Within hybrid DFT (HSE06), tetragonal Fr₄USe₄ [I4̄2m, tetragonal] is found to have a theoretical least direct gap of 2.90 eV.